At the r2SCAN+U level, Sr2CoCrO5 [Ima2] shows an average volume per atom of 13.9 Å^3/atom.